When substitutional Zn on the Al site in α-Al2O3 (most favourable atomic arrangement for each defect charge) is calculated with HSEsol (remark: the supercell may bias an open shell's anisotropy; not checked against measurements), the linear strain dependence of the formation energy under in-plane biaxial tension on (001), defect charge +1, Fermi level pinned at the valence band edge is -23 meV/% and the dE^f/dε under [100] uniaxial tension, charge state +1, EF = EV is -8 meV/%. When the reaction Si2H6(g) → Si2H5* + H* (dissociative adsorption) at the two atoms of one dimer (bare Si and bare Si) on clean Si(001)-2×1, with one Sn atom in the nearest like top site that isn't bonded to the site (2.36 nm² cell) is calculated with rev-vdW-DF2//r2SCAN+rVV10 (remark: r2SCAN+rVV10 missed its lab check on barriers), the activation barrier from the adsorbed state is 0.30 eV, the ETS − E(separated reactants) is -0.30 eV, the reverse barrier is 1.95 eV and the overall reaction barrier, maximum energy rise from any state to a subsequent state is 0.30 eV. We ran HSE06 ΔSCF on r2SCAN geometries on substitutional Cu on the Ga site in zinc blende GaAs (charge -2, atom: Ga with 4 As at 2.42 to 2.47 Å, 4.0 Å from the defect) (remark: such values missed their lab check, which had only other elements; one k-point can split like atoms by about 0.3 eV) and found that its Ga 2p XPS chemical shift relative to the defect-free host is -0.58 eV. We ran optB88-vdW//r2SCAN+rVV10 on the reaction HfCl4 → HfCl3* + Cl* at a full inhibitor layer of ethanol (bound by EtOH → C2H5O* + H*; 5.1 per nm²), less one molecule per cell, on bare (001) face of TiSi2 in the C54 structure (Strukturbericht notation) (1.57 nm² of surface per supercell) (remark: not checked against measurements; the inhibitors move aside, over an unknown barrier; the slab has a lower form) and found that its reaction energy before product desorption, relative to the separated reactants is -1.08 eV.